- amorphous Si3N4, surface groups: 4.3 NH2/nm² + 4.3 NH/nm², reaction N-H* + BCl3 → N-BCl2* + HCl, 1.16 nm² cell, gas at 10 Pa: transition-state theory on HSE06-D3(BJ)//r²SCAN+rVV10 (remark: r2SCAN+rVV10 missed its lab check on sticking probabilities; includes a surface proton's move; its edge-sharing tetrahedra may be unusually reactive; one patch of a glass that a learned potential made; the adsorbed by-product has given its proton to another atom; the slab has a lower form) log₁₀ of the net reaction rate per surface site (s⁻¹) at 150 °C, side reactions ignored 2.4, log₁₀ of the net reaction rate per surface site (s⁻¹) at 250 °C, side reactions ignored 4.3, log₁₀ of the net reaction rate per surface site (s⁻¹) at 350 °C, side reactions ignored 4.3, log₁₀ of the net reaction rate per surface site (s⁻¹) at 450 °C, side reactions ignored 4.3
- a-Al2O3 with a surface OH coverage of 7.2 per nm², reaction [C2H5S2]* + MoO2Cl2 → Cl* + [C2H5S2]MoO2Cl at a full inhibitor layer of 1,2-ethanedithiol (bound by ethanedithiol + OH* → C2H5S2* + H2O; 2.7 per nm²), 1.11 nm² cell, gas at 10 Pa: transition-state theory on rev-vdW-DF2//r²SCAN+rVV10 (remark: not checked against measurements; an unconfirmed saddle; in the adsorbed product the ligand only bridges to the surface; one patch of a glass that a learned potential made; the separated products may be too high; the slab has a lower form; with estimated vibrations) log₁₀ of the net reaction rate per surface site (s⁻¹) at 250 °C, side reactions ignored 1.9, log₁₀ of the net reaction rate per surface site (s⁻¹) at 400 °C, side reactions ignored 1.1, log₁₀ of the net reaction rate per surface site (s⁻¹) at 550 °C, side reactions ignored 0.7
- bare Ru(0001), reaction Ru(tmm)(CO)3 → Ru(tmm)(CO)2* + CO* (Ru(tmm)(CO)3 = tricarbonyl(trimethylenemethane)ruthenium) at a full inhibitor layer of 1-hexyne (bound by BuCCH → C6H9* + ½ H2; 6.3 per nm²), 1.57 nm² cell, gas at 10 Pa: transition-state theory on r²SCAN+rVV10 (remark: not checked against measurements; from a constrained structure, not a true saddle; the final products' energy is unknown; with estimated vibrations) log₁₀ of the net reaction rate per surface site (s⁻¹) at 150 °C, side reactions ignored -92.0, log₁₀ of the net reaction rate per surface site (s⁻¹) at 250 °C, side reactions ignored -74.7, log₁₀ of the net reaction rate per surface site (s⁻¹) at 350 °C, side reactions ignored -62.9
- a-SiO2 with a surface OH coverage of 4.1 per nm², reaction O-H* + Ru(EtCp)(NC4H4) → O-Ru(EtCp)* + pyrrole (Ru(EtCp)(NC4H4) = (ethylcyclopentadienyl)(pyrrolyl)ruthenium) at a full inhibitor layer of bis(dimethylamino)dimethylsilane (bound by SiMe2(NMe2)2 + H* → SiC4H12N* + C2H7N; 2.1 per nm²), 1.45 nm² cell, gas at 10 Pa: transition-state theory on optB88-vdW//r²SCAN+rVV10 (remark: not checked against measurements; no saddle was found; one patch of a glass that a learned potential made; the products lie above the transition state; the slab has a lower form; with estimated vibrations) log₁₀ of the net reaction rate per surface site (s⁻¹) at 150 °C, side reactions ignored -8.1, log₁₀ of the net reaction rate per surface site (s⁻¹) at 250 °C, side reactions ignored -5.8, log₁₀ of the net reaction rate per surface site (s⁻¹) at 350 °C, side reactions ignored -4.3
- bare TiN(100), reaction Ru(tmm)(CO)3 → Ru(tmm)(CO)2* + CO* (Ru(tmm)(CO)3 = tricarbonyl(trimethylenemethane)ruthenium) at a full inhibitor layer of pyridine (bound by pyridine → C5H4N* + ½ H2; 4.5 per nm²), 1.78 nm² cell, gas at 10 Pa: transition-state theory on optB88-vdW//r²SCAN+rVV10 (remark: not checked against measurements; a by-product's leaving isn't counted; an unconfirmed saddle; its electronic state is in doubt; the product can fall back, so it assumes a further step that takes 1 s; the top may be a constrained point on the way into the layer; with estimated vibrations) log₁₀ of the net reaction rate per surface site (s⁻¹) at 150 °C, side reactions ignored -23.4, log₁₀ of the net reaction rate per surface site (s⁻¹) at 250 °C, side reactions ignored -21.6, log₁₀ of the net reaction rate per surface site (s⁻¹) at 350 °C, side reactions ignored -20.3
- clean (110) surface of molybdenum, reaction MoO2(acac)2 → MoO2(acac)2* (between the inhibitors; MoO2(acac)2 = bis(acetylacetonato)dioxomolybdenum) at a full inhibitor layer of bis(dimethylamino)dimethylsilane (bound by SiMe2(NMe2)2 → SiC6H17N2* + ½ H2; 2.0 per nm²), 1.54 nm² cell, gas at 10 Pa: transition-state theory on rev-vdW-DF2//r²SCAN+rVV10 (remark: not checked against measurements; from a constrained structure, not a true saddle; the adsorbed precursor is ionized, so this holds only at about one per cell; the inhibitors move aside, over an unknown barrier; the top may be a constrained point on the way into the layer; with estimated vibrations) log₁₀ of the net reaction rate per surface site (s⁻¹) at 150 °C, side reactions ignored -8.3, log₁₀ of the net reaction rate per surface site (s⁻¹) at 250 °C, side reactions ignored -7.2, log₁₀ of the net reaction rate per surface site (s⁻¹) at 350 °C, side reactions ignored -7.7
- Si(100)-(2×1), with one H on each dimer atom, reaction Si-H* + Ru(EtCp)2 → Si-Ru(EtCp)* + EtCpH (Ru(EtCp)2 = bis(ethylcyclopentadienyl)ruthenium) at a full inhibitor layer of butylphosphonic acid (bound by BuPO3H2 + H* → PC4H10O3* + H2; 5.1 per nm²), 1.18 nm² cell, gas at 10 Pa: transition-state theory on optB88-vdW//r²SCAN+rVV10 (remark: not checked against measurements; a surface atom is drawn up, over an unknown barrier; from a constrained structure, not a true saddle; its electronic state is in doubt; other bonds change too; the final products' energy is unknown; with estimated vibrations) log₁₀ of the net reaction rate per surface site (s⁻¹) at 150 °C, side reactions ignored -63.4, log₁₀ of the net reaction rate per surface site (s⁻¹) at 250 °C, side reactions ignored -51.9, log₁₀ of the net reaction rate per surface site (s⁻¹) at 350 °C, side reactions ignored -44.0
- clean (110) surface of tungsten, reaction [CH3S]* + MoCl5 → Cl* + [CH3S]MoCl4 at a full inhibitor layer of methanethiol (bound by MeSH → CH3S* + ½ H2; 8.1 per nm²), less one molecule per cell,, 1.48 nm² cell, gas at 10 Pa: transition-state theory on rev-vdW-DF2//r²SCAN+rVV10 (remark: not checked against measurements; each molecule is taken to wait as the bound ion; from a constrained structure, not a true saddle; the adsorbed precursor is ionized, so this holds only at about one per cell; the products lie above the transition state; the reference layer relaxed to a lower form; with estimated vibrations) log₁₀ of the net reaction rate per surface site (s⁻¹) at 250 °C, side reactions ignored -3.3, log₁₀ of the net reaction rate per surface site (s⁻¹) at 400 °C, side reactions ignored -0.1, log₁₀ of the net reaction rate per surface site (s⁻¹) at 550 °C, side reactions ignored 0.8
- clean (111) surface of copper, reaction C5H7O2* + H2O → Hacac + OH* at a full inhibitor layer of acetylacetone (enol) (bound by Hacac → C5H7O2* + ½ H2; 2.7 per nm²), 1.48 nm² cell, gas at 10 Pa: transition-state theory on r²SCAN+rVV10 (remark: this method missed its lab check on layers' densities and losses; an upper limit; from a constrained structure, not a true saddle; includes a rearrangement of the surface; with estimated vibrations) log₁₀ of the net reaction rate per surface site (s⁻¹) at 150 °C, side reactions ignored -1.1, log₁₀ of the net reaction rate per surface site (s⁻¹) at 250 °C, side reactions ignored 0.2, log₁₀ of the net reaction rate per surface site (s⁻¹) at 350 °C, side reactions ignored 1.1, log₁₀ of the net reaction rate per surface site (s⁻¹) at 450 °C, side reactions ignored 1.7
- a-HfO2 with a surface OH coverage of 6.7 per nm², reaction PH2(tBu) → C4H10P* + H* (by P-H scission, with the H going to the surface's O; PH2(tBu) = (tert-butyl)phosphine), 1.19 nm² cell, gas at 10 Pa: transition-state theory on r²SCAN+rVV10 (remark: this method missed its lab check on sticking probabilities; a by-product's leaving isn't counted; one patch of a glass that a learned potential made; other bonds change too; the product can fall back, so it assumes a further step that takes 1 s) log₁₀ of the net reaction rate per surface site (s⁻¹) at 150 °C, side reactions ignored -12.9, log₁₀ of the net reaction rate per surface site (s⁻¹) at 250 °C, side reactions ignored -13.1, log₁₀ of the net reaction rate per surface site (s⁻¹) at 350 °C, side reactions ignored -13.2, log₁₀ of the net reaction rate per surface site (s⁻¹) at 450 °C, side reactions ignored -13.2
- hydroxylated ZrO2(-111) in the monoclinic phase, with 4.5 bridging OH/nm², reaction [C2H3O2]* + Ru(tmm)(CO)3 → [C2H3O2]Ru(tmm)(CO)2* + CO (Ru(tmm)(CO)3 = tricarbonyl(trimethylenemethane)ruthenium) at a full inhibitor layer of acetic acid (bound by AcOH + OH* → C2H3O2* + H2O; 4.5 per nm²), less one molecule per cell,, 1.33 nm² cell, gas at 10 Pa: transition-state theory on ωB97M-V//r²SCAN+rVV10 (remark: not checked against measurements; an unconfirmed saddle; with estimated vibrations) log₁₀ of the net reaction rate per surface site (s⁻¹) at 150 °C, side reactions ignored -11.1, log₁₀ of the net reaction rate per surface site (s⁻¹) at 250 °C, side reactions ignored -9.0, log₁₀ of the net reaction rate per surface site (s⁻¹) at 350 °C, side reactions ignored -7.6
- a-Ta2O5 with a surface OH coverage of 4.7 per nm², reaction O-H* + MoO2Cl2 → O-MoOCl2(OH)*, 1.27 nm² cell, gas at 10 Pa: transition-state theory on ωB97M-V//r²SCAN+rVV10 (remark: r2SCAN+rVV10 missed its lab check on sticking probabilities; a lower path may exist; a proton moves first, over the path's highest saddle; includes a surface proton's move; one patch of a glass that a learned potential made; other bonds change too; the product can fall back, so it assumes a further step that takes 1 s; the slab has a lower form) log₁₀ of the net reaction rate per surface site (s⁻¹) at 150 °C, side reactions ignored 1.5, log₁₀ of the net reaction rate per surface site (s⁻¹) at 250 °C, side reactions ignored 1.2, log₁₀ of the net reaction rate per surface site (s⁻¹) at 350 °C, side reactions ignored -0.8, log₁₀ of the net reaction rate per surface site (s⁻¹) at 450 °C, side reactions ignored -2.6
- model native oxide of Cu: Cu2O(100), bridging OH coverage 5.6 per nm², reaction O-H* + CoCp(CO)2 → O-Co(CO)2* + CpH (CoCp(CO)2 = dicarbonyl(cyclopentadienyl)cobalt), 1.43 nm² cell, gas at 10 Pa: transition-state theory on HSE06-D3(BJ)//r²SCAN+rVV10 (remark: r2SCAN+rVV10 missed its lab check on sticking probabilities; a structure isn't fully relaxed; its electronic state is in doubt; with estimated vibrations) log₁₀ of the net reaction rate per surface site (s⁻¹) at 150 °C, side reactions ignored -13.1, log₁₀ of the net reaction rate per surface site (s⁻¹) at 250 °C, side reactions ignored -10.8, log₁₀ of the net reaction rate per surface site (s⁻¹) at 350 °C, side reactions ignored -9.3, log₁₀ of the net reaction rate per surface site (s⁻¹) at 450 °C, side reactions ignored -8.1
- amorphous MoO3 with 4.1 OH per nm² (a model of molybdenum's native oxide), reaction Hf(NO3)4 → Hf(NO3)3* + NO3*, 1.46 nm² cell, gas at 10 Pa: transition-state theory on HSE06-D3(BJ)//r²SCAN+rVV10 (remark: r2SCAN+rVV10 missed its lab check on sticking probabilities; a higher saddle may lie on the way; an unconfirmed saddle; an upper limit; one patch of a glass that a learned potential made; other bonds change too; the product can fall back, so it assumes a further step that takes 1 s; with estimated vibrations) log₁₀ of the net reaction rate per surface site (s⁻¹) at 150 °C, side reactions ignored -20.5, log₁₀ of the net reaction rate per surface site (s⁻¹) at 250 °C, side reactions ignored -19.4, log₁₀ of the net reaction rate per surface site (s⁻¹) at 350 °C, side reactions ignored -18.7, log₁₀ of the net reaction rate per surface site (s⁻¹) at 450 °C, side reactions ignored -18.1